DFT results

- orthorhombic ZrPt4Hg2Au2 (Imm2, #44): r²SCAN-L (remark: doubtful: it includes the strain energy of another functional's geometry) ΔH_f -0.16 eV atom⁻¹
- hexagonal MgNi6As3P (P-6m2, #187): DFT-r2SCAN ΔH_f -0.39 eV atom⁻¹
- monoclinic MgCu2SiSTe3 (Cm, #8): PET-OMAD-S+D3(BJ) (machine-learned potential) ΔH_f -0.29 eV atom⁻¹
- monoclinic ordered InTe0.25Se0.5S0.25 (P2/m, #10): r²SCAN+D3(BJ) ΔH_f -0.61 eV atom⁻¹
- triclinic ordered ZnAs1.25P0.75 (P1, #1): DFT-HSE06 (remark: doubtful: it includes the strain energy of another functional's geometry) ΔH_f -0.25 eV atom⁻¹
- Sc8Sn2SeS5 (Immm): DFT-HSE06 ΔH_f -1.59 eV atom⁻¹
- rhombohedral Ag2TcI6 (R-3, #148): DFT-r2SCAN (remark: doubtful: it includes the strain energy of another functional's geometry) ΔH_f -0.31 eV atom⁻¹
- orthorhombic La2NiGaSi2 (Imm2, #44): MACE-MPA-0 (machine-learned potential) ΔH_f -0.76 eV atom⁻¹
- HfTa2MoC4 (C2/m): DFT-r2SCAN ΔH_f -0.65 eV atom⁻¹
- tetragonal Zn2In3 (P4/mbm, #127): DFT-r2SCAN ΔH_f 0.08 eV atom⁻¹
- orthorhombic ordered In0.2Al0.8As0.2Sb0.8 (Imm2, #44): DFT-HSE06 ΔH_f -0.32 eV atom⁻¹
- HgSe (Pmmn): PET-OMat-S (machine-learned potential) ΔH_f -0.14 eV atom⁻¹; vs measured: HgSe (α, F-43m): formation enthalpy = -57.011 kJ/mol, or -0.29544 eV/atom (298 K)